Calculated properties

| Crystal | Symmetry | System | Theory | Result | lab value |
|---|---|---|---|---|---|
| Ti3O4 | I4/mmm | - | r2SCAN | mass per unit volume 4.97 g/cm3; E_compound − E_competing phases 40 meV/atom; cohesive energy (E_coh) 6.65 eV atom⁻¹; density of states at the Fermi level 0.30 per eV per atom | - |
| pyrochlore iron(III) fluoride | - | - | r²SCAN+U | mass per unit volume 2.69 g/cm3; E_compound − E_competing phases 31 meV/atom | FeF3 (D0_12, R-3c): density 3.52 g/cm³ |
| Lu3AlO6 | R-3 | - | Boltzmann equation in r²SCAN | Wigner coherence term as a fraction of the total lattice thermal conductivity at room temperature (r2SCAN, Boltzmann transport) 3.56 %; lattice thermal conductivity anisotropy ratio κ_max/κ_min at room temperature (BTE, r2SCAN) 1.13; smallest principal value of the lattice thermal conductivity tensor at room temperature from the Boltzmann transport equation with r²SCAN 10.62 W m-1 K-1; mean relative phonon linewidth at room temperature (BTE, r2SCAN) 1.49 %; lattice thermal conductivity (κ_xx + κ_yy + κ_zz)/3 at room temperature in r2SCAN 11.52 W m-1 K-1 | - |
| BaPt5Ge2 | Immm | (001) surface | r2SCAN | γ_surf 1.1 J/m2 | - |
| Y2TeO6 | P2_12_12_1 | - | HSE06 | computed minimum direct energy gap 5.30 eV | - |
| Rb2Sb3Te6 | C2/m | - | a learned potential, harmonic, on a structure that the potential relaxed and DFT didn't | lowest Γ-point optical phonon frequency from a machine-learned potential (negative if imaginary) 39 cm-1; maximum phonon frequency at Γ from a machine-learned interatomic potential (no NAC) 181 cm-1; minimum phonon frequency over cell-doubling q-points with a machine-learned interatomic potential (negative values denote imaginary frequencies) 18 cm-1; frequency of the most unstable phonon mode with a machine-learned interatomic potential (negative, or 0 if all modes are stable) 0 cm-1; highest phonon frequency from a machine-learned interatomic potential 186 cm-1; average vibrational frequency calculated with a machine-learned force field 84 cm-1 | - |
| YVO2(SeO3)2 | P21/c | - | r2SCAN | compression modulus 32 GPa | - |
| BaTi2O5 (barium dititanate) | C2 | - | r²SCAN+rVV10 | compression modulus 137 GPa | - |
| GaAlSb2 | P-4m2 | temperature: 300, mass of: Ga, mass: 27.0 | Boltzmann equation in r²SCAN, with Ga's mass set to 27 | coherence fraction κ_C/(κ_P + κ_C) at room temperature from r2SCAN BTE calculations with one element's mass modified 0.08 %; four-phonon contribution to the total scattering rate of heat-carrying phonons at room temperature with one element's mass modified (BTE, r2SCAN) 22.8 %; mean free path above which phonons carry half of the heat at room temperature (Boltzmann transport equation, r²SCAN, altered mass for one element) 252.9 nm; lattice thermal conductivity along the a axis at room temperature from the Boltzmann transport equation in r2SCAN with the atomic mass of one element changed 49.71 W m-1 K-1; b-axis lattice thermal conductivity at room temperature (BTE, r2SCAN) with the atomic mass of one element changed 49.71 W m-1 K-1; phonon thermal conductivity in the c direction at room temperature from the BTE with r2SCAN force constants and one element assigned a different mass 46.95 W m-1 K-1 | - |
| Rb4TeO5 | I4 | - | r2SCAN | ΔE_f -1.5 eV atom⁻¹ | - |
| Sb3TeSe3 | I-43m | - | r²SCAN+rVV10 | modulus of rigidity 12 GPa; Young modulus 31 GPa | - |
| LaBi2O4Cl | P4/mmm | - | Slack's formula on r²SCAN+rVV10's elastic constants | lattice thermal conductivity at room temperature from the Slack model 3.1 W m-1 K-1 | - |
| Pd4Au5 | I4/mmm | - | r2SCAN | modulus of rigidity 41 GPa; Young modulus 113 GPa | - |
| BaMg2P2 | P-3m1 | - | r²SCAN+rVV10 | mass per unit volume 3.31 g/cm3; E_compound − E_competing phases -120 meV/atom; cohesive energy (E_coh) 3.73 eV atom⁻¹ | - |
| Nb2Te | P4/nmm | - | vdW-DF3-opt2 | ΔE_f -0.3 eV atom⁻¹ | - |
| Sc2AsSe | Imma | - | r2SCAN | modulus of rigidity 60 GPa; Young modulus 146 GPa | - |
| GeV2O6 | P-1 | - | r²SCAN+U | modulus of rigidity 70 GPa; Young modulus 182 GPa | - |
| NaInO2 (sodium indate) | R-3m | - | r²SCAN's bands fitted to HSE06's (with spin-orbit coupling) | band gap used in the calculation (HSE06 with spin-orbit coupling) 3.59 eV | - |
| rock-salt niobium monocarbide | Fm-3m | - | r2SCAN | ΔE_f -0.6 eV atom⁻¹ | formation enthalpy -138.9 kJ/mol, or -0.7198 eV/atom (298 K) |
| InSb(P2O7)2 | Pna2_1 | - | r2SCAN | r2SCAN BTE mean free path Λ_50 at 50% thermal conductivity accumulation at room temperature 33.7 nm; four-phonon (4ph) share of scattering among the phonons responsible for heat transport at room temperature from the Peierls–Boltzmann equation in r2SCAN 27.3 % | - |
| Sn2OF5 | P-1 | nonmagnetic calculation | r²SCAN+rVV10 | ΔE_f -2.5 eV atom⁻¹ | - |
| Bi3(TeO6)(BO3) | P6_3 | (10-12) facet | r2SCAN | γ_surf 0.6 J/m2 | - |
| Sc2InAl2 | Cmmm | - | r²SCAN, Reuss's bound at 300 K | B_R (300 K, r2SCAN) 77.4 GPa | - |
| MgCdTe2 | P-4m2 | - | r²SCAN+rVV10 | computed VBM–CBM gap 2.0 eV | - |